DFT results

Compound, System, Functional, Remark, per-cell infrared absorption intensity for light polarized normal to the surface [km/mol]
"SiO2(101) (α-cristobalite, 4.9 single silanols/nm²)", "band of the antisymmetric C-H stretch of CH3 bonded to Si (4 modes per cell) at the reacting site after the step O-H* + SiMe3(OMe) → O-SiMe2(OMe)* + CH4, A_cell = 1.6 nm²", r2SCAN+rVV10, not checked against measurements; the product may have lower forms, 5.4